Simulation summary

When the reaction MoF6(g) + 3/4 Si2H6(g) → Mo(s) + 3/2 SiF4(g) + 9/4 H2(g) is calculated with CCSD(T) with measured sublimation enthalpies, the reaction enthalpy ΔH at T = 298 K is -9.41 eV.

When the deposition of solid Ru from RuO4 vapor and 4/5 equiv of gaseous Si2H6 with 8/5 SiO and 12/5 H2O as gaseous byproducts is calculated with ωB97M(2) with measured sublimation enthalpies (remark: the same calculation in ωB97M-V missed its lab check), the reaction enthalpy ΔH at T = 298 K is -5.51 eV.